HSEsol predicts that zinc beryllium selenide (ZnBeSe2) in Pmn21, No. 31 has a calculated direct band gap of 3.31 eV, a calculated E_gap with SO coupling of 3.24 eV, a density of 4.96 g cm⁻³ and a decomposition energy (negative if stable) of 29 meV per atom.
r2SCAN gives intermetallic CrMnPt2 in P4/mmm, No. 123 a maximum local magnetic moment of 3.91 μB, a μ_0M_s of 0.15 T, an absolute value of the spin polarization at E_F of 61 % and an energy gain of the FM state over the most stable alternative spin configuration of -398 meV per magnetic atom.